{"formula": "zinc-blende CdTe", "sg": "F-43m", "case": "aluminum replacing cadmium (Al_Cd), on 1 of 16 sublattice sites", "xc": "DFT-r2SCAN", "lattice constant a [Å]": 6.571, "mean distance from the doped site to its 4 nearest neighbours [Å]": 2.679, "change in volume per atom [%]": 0.383}